DFT results

formula, system, theory, remark, "log10 of the fractional coverage of physisorbed or chemisorbed intact molecules in equilibrium with the gas at 400 °C, not counting reactions"
amorphous SiO2 with 4.1 OH per nm², "Si2Cl6 adsorbed on a full inhibitor layer of (dimethylamino)trimethylsilane (bound by SiMe3(NMe2) + H* → SiC3H9* + C2H7N; 2.8 per nm²), 1.45 nm² cell, gas at 10 Pa", transition-state theory on optB88-vdW//r2SCAN+rVV10, not checked against measurements; one patch of a glass that a learned potential made; the slab has a lower form; with estimated vibrations, -8.4